{"formula": "hexagonal LaNiSb", "sg": "P63mc, #186", "xc": "r2SCAN", "orbital-resolved DOS at EF for La 5d (eV⁻¹ per La atom)": 0.51, "orbital-resolved DOS at EF for La 4f (eV⁻¹ per La atom)": 0.039, "orbital-resolved DOS at EF for Ni 3d (eV⁻¹ per Ni atom)": 0.20, "orbital-resolved DOS at EF for Sb 5s (eV⁻¹ per Sb atom)": 0.002, "orbital-resolved DOS at EF for Sb 5p (eV⁻¹ per Sb atom)": 0.12}
{"formula": "hexagonal Zr6MnTe2", "sg": "P-62m, #189", "xc": "r2SCAN", "orbital-resolved DOS at EF for Zr 4d (eV⁻¹ per Zr atom)": 0.70, "orbital-resolved DOS at EF for Mn 3d (eV⁻¹ per Mn atom)": 0.56, "orbital-resolved DOS at EF for Te 5s (eV⁻¹ per Te atom)": 0.007, "orbital-resolved DOS at EF for Te 5p (eV⁻¹ per Te atom)": 0.048}
{"formula": "tetragonal Ta3WMn2", "sg": "P4/mmm, #123", "xc": "r2SCAN", "interband part of Im ε(ω) at a photon energy of 0.5 eV": 20, "interband part of Im ε(ω) at a photon energy of 0.75 eV": 32, "interband part of Im ε(ω) at a photon energy of 1 eV": 35, "interband part of Im ε(ω) at a photon energy of 1.25 eV": 31, "interband part of Im ε(ω) at a photon energy of 1.5 eV": 30, "interband part of Im ε(ω) at a photon energy of 2 eV": 30}
{"formula": "Rb3Cd4F12", "sg": "Im-3m", "xc": "r2SCAN", "fluorine electric field gradient (Vzz) [×10²¹ V/m²]": 12.3, "EFG asymmetry parameter η at the F site": 0.05}